DFT results

When aqueous-phase [Ge(C$_2$O$_4$)(OH)$_2$(H$_2$O)$_2$] (octahedral, singlet, ligand bound by 2 carboxyl O; ligand, in any protonation state: oxalate) is calculated with B3LYP-D4/C-PCM with no outer waters, the oxygen–hydrogen bond length for the most positive hydrogen is 0.975 Å, the ZPE is 276.6 kJ mol⁻¹ and the coordination number of the Ge center is 6.
When the [WO$_2$F$_2$(OH)(H$_2$O)]⁻ anion in water (singlet state, distorted octahedral geometry) is calculated with B3LYP-D4/C-PCM with no outer waters, the oxygen–hydrogen bond length for the most positive hydrogen is 0.971 Å, the ZPE is 124.4 kJ mol⁻¹ and the coordination number of the W center is 6.
We ran B3LYP-D4/C-PCM with no outer waters on aqueous [Ti(C2O4)(OH)(H2O)3]⁺ (distorted octahedral, singlet, ligand bound by 2 carboxyl O; ligand, in any protonation state: oxalate) and found that its oxygen–hydrogen bond length for the most positive hydrogen is 0.973 Å, its ZPE is 301.0 kJ mol⁻¹ and its coordination number of the Ti center is 6.
When aqueous [FeF3(OH)(H2O)2]⁻ (distorted octahedral, sextet) is calculated with B3LYP-D4/C-PCM with no outer waters, the oxygen–hydrogen bond length for the most positive hydrogen is 0.971 Å, the ZPE is 171.9 kJ mol⁻¹ and the coordination number of the Fe center is 6.